{"formula": "SnGe3Si2N8", "sg": "Pm", "case": "neutral N vacancy (site 3 of 8), 42-atom cell", "xc": "DFT (PBEsol)", "remark": "doubtful: the moment doesn't fit the electron count, so bands are partly filled on this k-mesh", "net spin moment of the cell [μB]": 0.556, "largest spin moment on one atom [μB]": 0.032}
{"formula": "α-silicon nitride", "case": "S dopant on a N site (S(N)) (site 1 of 4), on 1 of 16 sublattice sites", "xc": "PBE+D3", "net spin moment of the cell [μB]": 1, "largest spin moment on one atom [μB]": 0.320}
{"formula": "ordered In0.5Ga0.5AlO3", "sg": "No. 8", "case": "neutral missing Al atom (V(Al)) (6-fold site), calculated in a cell of 30 atoms", "xc": "PW91", "net spin moment of the cell [μB]": 2.999, "largest spin moment on one atom [μB]": 0.512}
{"formula": "chalcopyrite CuInSe2", "sg": "I-42d", "case": "Ti substituting for In, 10% Ti", "xc": "DFT (r2SCAN)", "remark": "doubtful", "net spin moment of the cell [μB]": 0.957}
{"formula": "Zn2MgO3", "sg": "No. 156", "case": "Fe dopant on a Zn site (Fe(Zn)) (site 4 of 4), Fe doping level: 25%", "xc": "DFT (r2SCAN)", "remark": "doubtful: the moment doesn't fit the electron count, so bands are partly filled on this k-mesh", "net spin moment of the cell [μB]": 4.181, "largest spin moment on one atom [μB]": 3.735}
{"formula": "wurtzite InN", "sg": "P63mc", "case": "neutral In vacancy, under -1.5% of biaxial strain in the (0001) plane, 36-atom cell", "xc": "DFT (PBEsol)", "remark": "doubtful: the moment doesn't fit the electron count, so bands are partly filled on this k-mesh", "net spin moment of the cell [μB]": 2.852, "largest spin moment on one atom [μB]": 0.526}
{"formula": "In2GaAlO6", "sg": "P-6m2", "case": "Zn substituting for Al, 1 in 4", "xc": "WC", "remark": "doubtful: a missing or small moment may come from starting with too little spin, or none", "net spin moment of the cell [μB]": 0.000, "largest spin moment on one atom [μB]": 0.000}
{"formula": "CdZn3S4", "sg": "P3m1", "case": "Bi substituting for S (site 4 of 8), 4.17% Bi", "xc": "DFT (r2SCAN)", "remark": "doubtful: the moment doesn't fit the electron count, so bands are partly filled on this k-mesh", "net spin moment of the cell [μB]": 0.751, "largest spin moment on one atom [μB]": 0.319}
{"formula": "ordered AlP0.25As0.75", "sg": "No. 8", "case": "neutral missing As atom (V(As)) (site 4 of 4), calculated in a cell of 32 atoms", "xc": "revPBE+D3(BJ)", "remark": "doubtful", "net spin moment of the cell [μB]": 0.333, "largest spin moment on one atom [μB]": 0.031}
{"formula": "WVS4", "sg": "P-6m2", "case": "Br substituting for S (next to 3 V), 25% Br", "xc": "vdW-DF-C09", "net spin moment of the cell [μB]": 0.000, "largest spin moment on one atom [μB]": 0.000}
{"formula": "B4NP3", "sg": "No. 25", "case": "neutral Li interstitial (Li(i)), calculated in a cell of 32 atoms", "xc": "DFT (r2SCAN)", "remark": "doubtful", "net spin moment of the cell [μB]": 0.185, "largest spin moment on one atom [μB]": 0.008}
{"formula": "aluminum niobate", "sg": "No. 30", "case": "neutral Nb on the Al site (Nb(Al)), calculated in a cell of 48 atoms", "xc": "DFT (PBEsol)", "net spin moment of the cell [μB]": 2, "largest spin moment on one atom [μB]": 0.374}
{"formula": "CaTe2", "sg": "Pa-3", "case": "P substituting for Te, 1 in 16", "xc": "DFT (r2SCAN)", "net spin moment of the cell [μB]": 0.998, "largest spin moment on one atom [μB]": 0.260}
{"formula": "GeSi2N4", "sg": "No. 6", "case": "neutral missing Si atom (V(Si)) (site 2 of 4), calculated in a cell of 42 atoms", "xc": "DFT (PBEsol)", "remark": "doubtful: the moment doesn't fit the electron count, so bands are partly filled on this k-mesh", "net spin moment of the cell [μB]": 3.889, "largest spin moment on one atom [μB]": 0.675}
{"formula": "ordered Si0.5Sn0.5", "sg": "No. 25", "case": "As dopant on a Sn site (As(Sn)) (site 3 of 4), As doping level: 25%", "xc": "DFT (r2SCAN)", "remark": "doubtful", "net spin moment of the cell [μB]": 0.259, "largest spin moment on one atom [μB]": 0.086}
{"formula": "strontium hafnate", "sg": "No. 62", "case": "Ta dopant on a Hf site (Ta(Hf)), Ta doping level: 12.5%", "xc": "DFT (PBEsol)", "remark": "doubtful", "net spin moment of the cell [μB]": 0.254, "largest spin moment on one atom [μB]": 0.054}